Calculations on Sc2TlP3 (P-6m2) with DFT (PBEsol) yield a volume per atom of 19.9 Å3/atom. Calculations on ordered CuAl0.5Ga0.5O2 (P-3m1) with DFT (PBE) yield a computed minimum direct band gap of 1.936 eV. With DFT (PBE), we obtain for Cr4MnSi3 (I4/mcm) a maximum site-projected spin moment of 1.890 μB. Calculations on MnSiO3 (R3c) (external pressure of 2.5 GPa) with DFT (PBEsol) yield a m_e* of 2.91 m_e.